r2SCAN with HSE06 band edges gives a tin-on-lanthanum antisite in La2SnS5 [Pbam, no. 55] (growth conditions most conducive to defect formation) a charge-state -1 formation energy (EF at the VB maximum) of 1.32 eV.